Simulation summary

| Compound | System | Method | Peak restoring force on Ru [eV/Å] | Vertical rise Δz of Ru at maximum force [Å] | Angle between the flight direction and the surface normal as the Ru comes clear [degrees] | Lateral translational energy of Ru upon detachment from the surface [eV] | Lattice kinetic energy as the departing Ru atom clears the slab [eV] | Greatest atomic displacement in the substrate at the instant the recoiling Ru escapes [Å] |
|---|---|---|---|---|---|---|---|---|
| Ru(0001), with a quarter layer of O in hcp hollows (2×2) | recoil ejection of Ru from the surface, outward normal kick of 8.108 eV, Ru site with 9 Ru-Ru bonds to the surface, 1.23 Å down from the uppermost atom, 1.01 nm² surface cell at 0 K, one trajectory | r²SCAN molecular dynamics | 2.90 | 1.63 | 2 | 0.00 | 0.20 | 0.08 |